First-principles data

- fluorinated monoclinic HfO2(-111), with 18.3 F per nm², surface Hf atom (bonded to 4 F and 4 O; 2.3 Å below the adsorbate-free surface's top heavy atom) beside intact adsorbed AlMe2Cl, coverage 0.76 per nm²: HSE06 ΔSCF on r2SCAN+rVV10 geometries (remark: its lab check passed, but had no case like this; the surface is metastable, as it has a lower form; its calibration, in a metal, may not carry over; a bond of the surface opens; less sure, as electrons probably drifted into a level that the hole pulls down; less sure for a transition metal in a compound) Hf 4f7/2 core-level binding energy (CLBE, from the surface's pre-adsorption vacuum level, aligned to one measured peak) 25.14 eV
- bare Si0.5Ge0.5(100), with buckled dimers (p(2×2)), Hf atom (bonded to 4 Cl, and to 2 Ge of the surface) of intact adsorbed HfCl4, coverage 0.82 per nm²: PBEsol ΔSCF on r2SCAN+rVV10 geometries (remark: its lab check passed, but had no case like this; one random arrangement of the alloy; its calibration, in a metal, may not carry over; less sure, as electrons probably drifted into a level that the hole pulls down; less sure for a transition metal in a compound) Hf 4f7/2 core-level binding energy (CLBE, from the surface's pre-adsorption vacuum level, aligned to one measured peak) 21.65 eV
- bare zinc-blende ZnS(110), Hf atom (bonded to 4 Cl, and to 2 S and Zn of the surface) of intact adsorbed HfCl4, at a coverage of 0.82/nm²: r2SCAN ΔSCF on r2SCAN+rVV10 geometries (remark: its lab check passed, but had no case like this; its calibration, in a metal, may not carry over; less sure, as electrons probably drifted into a level that the hole pulls down; less sure for a transition metal in a compound) Hf 4f7/2 core-level binding energy (CLBE, from the surface's pre-adsorption vacuum level, aligned to one measured peak) 22.80 eV
- am-Al2O3 with a surface OH concentration of 7.2 per nm², Hf atom (in C16H41HfN4; bonded to 4 N, and to O of the surface) of reacted Hf(NEt2)4 (turned into C16H41HfN4 (with H from the slab, on O)), at a coverage of 0.45/nm²: PBEsol ΔSCF on r2SCAN+rVV10 geometries (remark: its lab check passed, but had no case like this; one small patch, and a learned potential made the glass; the surface is metastable, as it has a lower form; its calibration, in a metal, may not carry over; other products may be lower; less sure for a transition metal in a compound) Hf 4f7/2 core-level binding energy (CLBE, from the surface's pre-adsorption vacuum level, aligned to one measured peak) 19.73 eV